[HSE12s] indium monophosphide (InP) in P4₂/mnm, tetragonal, (100) surface plane, 7.2 Å thick film: electron affinity = 3.73 eV [measured: InP (F-43m): electron affinity 4.3 eV ((100) face, cleaned and annealed surface, UV photoemission)]
[SOGGA] ordered CsMg₀.₅Cd₀.₅P in P4̄m2, tetragonal, In substitutional on Cd (In_Cd), 1 of 8 replaced: substitution energy = 0.50 eV
[r²SCAN] ZrCuGe₂ in P4/nmm, tetragonal, Ni substitutional on Cu (Ni_Cu), 1 of 8 replaced: substitution energy = -0.17 eV
[GGA-PBEsol] low-cristobalite AlPO4 in C2221, Pb substituting for Al, 1 in 4: substitution energy = 6.46 eV
[HSE] BaCoSi₂ (100) surface in Pmmn, orthorhombic, 9.7 Å thick film: calculated band gap = 0.00 eV
[r²SCAN+D3(BJ)] ordered In₀.₅Ga₀.₅S₀.₁₂₅Se₀.₈₇₅ in Cm, monoclinic, Fe substitutional on Ga (Fe_Ga) (site 1 of 4), 1 of 8 replaced: substitution energy = 1.61 eV
[SCAN+rVV10] Cs₂SnBr₂Cl₂I₂ in Fmmm, orthorhombic (remark: doubtful: it includes the strain energy of another functional's geometry): energy of mixing from Cs2SnBr4I2 and Cs2SnCl4I2 in the I4/mmm structure = 3.446 meV/atom
[WC] Lu₄PtCd in F4̄3m, cubic, neutral Cd interstitial (Cdᵢ), 24-atom simulation cell: net spin moment of the cell = 0.021 μB, largest spin moment on one atom = 0.000 μB
[r²SCAN] PdTe2 in P-3m1, Sb substituting for Pd, 1 in 9 (remark: doubtful): substitution energy = 1.19 eV
[r²SCAN] NbAsO5 in P4/n, Ta substituting for Nb, 1 in 8: lattice constant a = 6.575 Å, lattice constant c = 4.067 Å, mean distance from the doped site to its 5 nearest neighbours = 1.948 Å, change in volume per atom = -0.195 %
[PET-OMAD-S (machine-learned potential)] Y₃NiGa₃Sn₂ in P31m, trigonal, neutral Y-on-Ga antisite defect (Y_Ga), 27-atom cell, chemical potentials of the pure elements: formation energy = 0.59 eV
[r²SCAN] cubic titanous fluoride, Ru substitutional on Ti (Ru_Ti), 1 of 8 replaced: lattice constant a = 3.919 Å, mean distance from the doped site to its 6 nearest neighbours = 2.038 Å, change in volume per atom = 0.630 %